ZrMo3C2N2 (C2/m); HSE06; density of states within about 0.2 eV of the Fermi level: 0.135 states/eV per atom